Within HSE06+D3, B₁₅PN₁₆ [P6₃mc, hexagonal] is found to have a formation enthalpy of -1.24 eV atom⁻¹.
Within the study of adsorption in BEEF-vdW (on RPBE's structures), a (010)-oriented ZnTi₂N surface [Cmcm, orthorhombic] is found to have a BEEF-vdW error estimate for E_ads(H) of 0.08 eV.
SnCaK₂Cl₆ [P2₁/c, monoclinic] was studied in r²SCAN+rVV10, where its mean atomic volume equals 28.8 Å³ per atom.
Nb₄Hf₅C₆ [C2/m, monoclinic] was studied in DFT (r2SCAN), where its shear modulus equals 128 GPa and its E equals 319 GPa.